The (10-11) surface of SrAg2Te2 (space group P-3m1, trigonal) (14.2 Å thin film) was studied in DFT (LDA), where its electron affinity equals 3.33 eV. Ca4Tl4S4BrCl3 (space group R3m, rhombohedral) was studied in rev-vdW-DF2, where its mean electron effective mass equals 1.24 electron masses. Al substituting for Zr (site 2 of 2) in Zr2Ta2WC5 (space group Cm) (1 in 6) was studied in DFT-PBEsol, where its substitution energy equals 2.92 eV. Within HISS, the (001) surface of NbW6Mo5 (space group Immm, orthorhombic) (20.1 Å thin film) (remark: doubtful: it includes the strain energy of another functional's geometry) is found to have a surface energy of 3.86 J/m². A 2D sheet of MnIrCl6 (space group C2, monoclinic) (number of layers: 1) was studied in r2SCAN+rVV10, where its cleavage energy equals 0.23 J/m². Within r2SCAN+SOC, Ba5In2Sn (space group Fmmm, orthorhombic) is found to have a density of states within about 0.4 eV of the Fermi level of 0.947 states/eV per atom. Within DFT-HSE06, a neutral Se-on-Te antisite (site 1 of 2) in Pb6SSe3Te2 (space group P4mm) (24-atom cell) is found to have a mean outward shift of the defect site's first shell of neighbours of -0.049 Å and a largest shift of a host atom of 0.212 Å. Li replacing Pd (Li(Pd)) (next to 4 Ag and 8 Pd) in Pd4Ag (space group C2/m, monoclinic) (1-in-28 replacement) was studied in DFT-HSE06, where its density of states within about 0.4 eV of the Fermi level equals 0.904 states/eV per atom. Within DFT-r2SCAN, Ta2Nb4Al7 (space group R-3m, rhombohedral) is found to have a volume of 16.2 Å³ per atom. Within OFR2, YAu2Al2 (space group I4/mmm) is found to have a calculated band gap of 0.00 eV. Within DFT-HSE06, the (11-20) surface of Cs2PbF6 (space group P-3m1, trigonal) (6.4 Å thin film) is found to have a calculated band gap of 6.00 eV. The (11-20) surface of BaTaRhO6 (space group P312) (5.3 Å film) was studied in DFT (LDA), where its calculated smallest direct gap equals 0.257 eV.